{"compound": "Sn(NMe2)4 adsorbed on hydroxylated wurtzite ZnO(0001), with 5.6 bridging OH per nm²", "system": "coverage 0.92 × 10¹⁴ cm⁻², molecular state", "method": "r²SCAN+rVV10", "remark": "the slab has an unscreened polarization field; a bond of the surface opens", "shortest interfacial Sn-O bond, adsorbate Sn to substrate O [Å]": 2.11, "shortest interfacial N-Zn bond, adsorbate N to substrate Zn [Å]": 2.08, "maximum change in Sn–N bond length upon adsorption [Å]": 0.146, "maximum change in C–N bond length upon adsorption [Å]": 0.029}